{"compound": "InScTe3", "space_group": "Cc", "method": "MACE-MPA-0 (machine-learned potential)", "remark": "doubtful: it relaxed to a cell whose proportions differ from the given one's by over 8%", "bulk modulus [GPa]": 15}
{"compound": "WGe", "space_group": "P6̄m2", "method": "PET-OMat-S (machine-learned potential)", "bulk modulus [GPa]": 206}